Calculated properties

Compound	Space group	Functional	Remark	Total-energy difference E − E_Pna21 [meV per atom]
chalcopyrite MgSiN2	I-42d	MACE-MPA-0 (machine-learned potential)	-	33.34
alpha-cristobalite silica	-	DFT (PBE)	doubtful: it includes the strain energy of another functional's geometry	1.83